First-principles data

HSE06 on r2SCAN geometries run on a-InGaZnO₄ (cooling rate 270 K/ps), In atom (neighbours O at 2.07, 2.07, 2.07, 2.18 and 2.25 Å; nearest metal Ga at 2.96 Å; 6.23 Å from the defect) at an O vacancy holding one H (charge 0; as H on metal; the missing O was bonded to 2 In and 2 Zn; nearest metals Zn at 1.7 Å, Zn at 1.7 Å, In at 2.7 Å, Ga at 3.0 Å and In at 3.2 Å) (remark: not checked against measurements; a learned potential made the glass; the structure isn't a minimum in HSE06; it may ionize in a larger cell; this method's Ga and In couplings were 30 to 70% too small in two measured radicals; the isotropic part lacks core polarization; this form is never the stable one in HSE06) finished: isotropic ¹¹⁵In hyperfine coupling = 70.2 MHz, principal ¹¹⁵In hyperfine value (smallest in size) = 67.8 MHz, principal ¹¹⁵In hyperfine value (middle in size) = 68.3 MHz, principal ¹¹⁵In hyperfine value (largest in size) = 74.6 MHz